Computed values

formula & case & functional & remark & adsorption energy (negative if bound) [eV] & adsorption energy (against half a free O2 molecule) [eV] \\
\hline
atomic O adsorbed on α-cristobalite SiO2(101) with 2.4 OSiMe3 and 2.4 OH per nm² & surface concentration 0.61E14 cm-2 & RPBE-D3//r2SCAN+rVV10 & not checked against measurements; distant slab atoms move, so it may depend on the cell's size; one of several forms of this termination; at best metastable, as a reacted form is lower in r2SCAN+rVV10; a bond of the surface opens & -1.59 & 1.31 \\